Relaxed structures from a DFT study of the gas-phase protolysis Ga(CH3)2(OH) + H2O → Ga(CH3)(OH)2 + CH4

They can include metastable forms and fragments. Learned potentials proposed many of the starting structures.

A free molecule (1 C, 1 Ga, 5 H and 2 O atoms, singlet), relaxed in ωB97X-D3(BJ):
9
pbc="F F F"
Ga -0.307 0.083 -0.381
C 0.806 -0.573 1.072
H 1.32 -1.496 0.763
H 1.557 0.169 1.38
H 0.177 -0.816 1.942
O -1.363 -1.007 -1.321
H -1.862 -0.546 -2.005
O -0.437 1.776 -0.961
H 0.11 2.412 -0.489

The reactants' complex (2 C, 1 Ga, 9 H and 2 O atoms, singlet), relaxed in ωB97X-D3(BJ):
14
pbc="F F F"
Ga -0.174 0.083 0.195
C -1.504 -0.075 -1.242
H -1.482 0.81 -1.899
H -1.34 -0.974 -1.858
H -2.521 -0.147 -0.824
C 0.329 -1.228 1.568
H 0.411 -2.241 1.143
H 1.297 -0.971 2.026
H -0.426 -1.266 2.37
O 0.216 1.853 0.606
H 0.472 2.004 1.52
O 1.652 0.384 -1.01
H 1.599 1.294 -0.639
H 1.471 0.473 -1.956
